We ran r²SCAN on Cd5Mg2S6Se (#160) and found that its atomic volume is 25 Å³ per atom.